Calculated properties

r²SCAN run on lanthanum vanadate (LaVO4) (I4_1/a) finished: maximum zone-centre vibrational frequency of the computational cell = 850.7 cm^-1
HSE06 run on Ca1 Cd1 K2 Sb2 (P-4m2) (remark: without LO-TO splitting) finished: highest Γ-point phonon frequency = 207 cm^-1
HSE06 run on Co1 Ni1 Pt2 Si2 (R3m), (0001) biaxial strain, ε = +1.5% finished: mean atomic volume = 13.5 Å^3/atom
r²SCAN run on C1 Sn1 V2 (R-3m) finished: electron-phonon resistivity at 300 K = 33.2 μΩ cm
r²SCAN run on ordered Cs0.5Na2.5H2F (Cmmm) finished: mean atomic volume = 17.4 Å^3/atom
PBEsol run on Ca1 Ga1 Li1 Ni1 (R3m) finished: mean atomic volume = 18.2 Å^3/atom
PBEsol run on Pb2SnSeS2 (C2/c) (remark: without LO-TO splitting) finished: highest Γ-point phonon frequency = 212 cm^-1
PBEsol run on A15 Ti3Sb finished: N(E) within ~0.2 eV of E_F = 1.653 states/eV per atom
r²SCAN run on SrAl4O7 (C2/c), -1% biaxial strain in the (001) plane finished: static dielectric constant κ = 7.1
HSEsol run on ordered Mg0.4Cd0.6S0.8Se0.2 (Imm2), biaxially strained by +1.5% in the (001) plane, cell otherwise fixed finished: calculated band gap = 2.41 eV
r²SCAN run on Ca4 O13 Sc6 (I-43m) finished: electron effective mass = 0.57 mₑ
PBEsol run on Mo1 Zn3 (Pmm2) finished: ν (Hill average) = 0.390, longitudinal sound speed in the polycrystalline material = 4.560 km s⁻¹, transverse sound velocity v_t of the polycrystalline aggregate = 1.936 km s⁻¹, elastic-constant Debye temperature T_D = 268.7 K